DFT results

r²SCAN with HSE06 band edges run on ordered In0.125Al0.875N [Cm], P_N, ordered compound, not a random alloy, Wyckoff site 2a, 4 × Al at d_avg = 1.94 Å, Δμi = 0 for every element i (relative to the pure element) (remark: not checked against measurements) finished: defect formation energy E^f for a mid-gap Fermi level = 3.12 eV, stable charge state q at midgap EF = 0.00 e
rev-vdW-DF2 with HSE06 band edges run on MgAl2O4 spinel [Fd-3m], Li_Mg, μi = μi(pure element) for every species (remark: not checked against measurements) finished: defect formation energy E^f for a mid-gap Fermi level = 1.75 eV, stable charge state q at midgap EF = -1 e
r²SCAN with HSE06 band edges run on cubic CdS [F-43m], Si_S, μi = μi(pure element) for every species (remark: not checked against measurements) finished: defect formation energy E^f for a mid-gap Fermi level = 4.19 eV, stable charge state q at midgap EF = 2 e
r²SCAN with HSE06 band edges run on diamond cubic Si [Fd-3m], Be on Si's site, with the pure elements as reservoirs (remark: not checked against measurements) finished: defect formation energy E^f for a mid-gap Fermi level = 2.04 eV, stable charge state q at midgap EF = -2 e
rev-vdW-DF2 with HSE06 band edges run on O6 Pb2 Ti1 Zr1 [R3m], F_i, μi = μi(pure element) for every species (remark: a lower state may be missing; not checked against measurements) finished: defect formation energy E^f for a mid-gap Fermi level = -1.60 eV, stable charge state q at midgap EF = -1 e
r²SCAN with HSE06 band edges run on rhombohedral perovskite LaAlO3, Na_i, μi = μi(pure element) for every species (remark: a lower state may be missing; not checked against measurements) finished: defect formation energy E^f for a mid-gap Fermi level = 4.40 eV, stable charge state q at midgap EF = 1 e
rev-vdW-DF2 with HSE06 band edges run on ZB GaAs, Sb_Ga, μi = μi(pure element) for every species (remark: not checked against measurements) finished: defect formation energy E^f for a mid-gap Fermi level = 2.38 eV, stable charge state q at midgap EF = 1 e
rev-vdW-DF2 with HSE06 band edges run on 3R-MoS2 [R3m], F on S's site, on the 3a site with 3 Mo neighbours at a mean 2.40 Å, with the pure elements as reservoirs (remark: not checked against measurements) finished: defect formation energy E^f for a mid-gap Fermi level = -0.31 eV, stable charge state q at midgap EF = 0.00 e
r²SCAN with HSE06 band edges run on ordered Sc0.125Al0.875N [Cm], Sb_Al, ordered alloy, Wyckoff position 2a, neighbors: 4 N, mean distance 1.91 Å, optimal growth conditions for incorporation on this site, element-referenced chemical potentials Sb: 0 eV, Al: -2.23 eV (remark: the host itself is unstable; the chemical potentials are unsure; not checked against measurements) finished: defect formation energy E^f for a mid-gap Fermi level = 3.68 eV
rev-vdW-DF2 with HSE06 band edges run on anatase TiO2, Y_Ti, μi = μi(pure element) for every species (remark: not checked against measurements) finished: defect formation energy E^f for a mid-gap Fermi level = 1.29 eV, stable charge state q at midgap EF = -1 e
rev-vdW-DF2 with HSE06 band edges run on rhombohedral Sb2Te3 [R-3m], H_Te, 6c site, 3 antimony neighbours, average distance 3.00 Å, chemical potentials fixed at the pure-element values (remark: an unsure finite-size correction; not checked against measurements) finished: defect formation energy E^f for a mid-gap Fermi level = 1.64 eV, stable charge state q at midgap EF = -1 e
rev-vdW-DF2 with HSE06 band edges run on cuprite (Cu2O), Cl_i, μi = μi(pure element) for every species (remark: a lower state may be missing; not checked against measurements) finished: defect formation energy E^f for a mid-gap Fermi level = 0.80 eV, stable charge state q at midgap EF = 0.00 e
HSE06 hybrid DFT run on α-Si3N4, Ir_Si, 6c site, 4 nitrogen neighbours, average distance 1.74 Å, chemical potentials fixed at the pure-element values (remark: a hybrid suits this metal reservoir poorly; not checked against measurements) finished: defect formation energy E^f for a mid-gap Fermi level = 7.14 eV, stable charge state q at midgap EF = 0.00 e, E_f(q = +1, EF = E_VBM) = 4.99 eV, E_f(q = 0, EF = E_VBM) = 7.14 eV, E_f(q = -1, EF = E_VBM) = 10.34 eV, E_f(q = -2, EF = E_VBM) = 14.63 eV
r²SCAN with HSE06 band edges run on ordered Ge0.25Si0.75 [P-4m2], Mo_Ge, ordered structure, atoms exchanged with the bulk elements (remark: not checked against measurements) finished: defect formation energy E^f for a mid-gap Fermi level = 2.76 eV, stable charge state q at midgap EF = 0.00 e
r²SCAN+rVV10 with HSE06 band edges run on α-As2Se3, Mg_i, μi = μi(pure element) for every species (remark: a lower state may be missing; not checked against measurements) finished: defect formation energy E^f for a mid-gap Fermi level = -1.27 eV, stable charge state q at midgap EF = 2 e
r²SCAN+rVV10 with HSE06 band edges run on alpha-GeSe, C_i, μi = μi(pure element) for every species (remark: a lower state may be missing; not checked against measurements) finished: defect formation energy E^f for a mid-gap Fermi level = 3.34 eV, stable charge state q at midgap EF = -2 e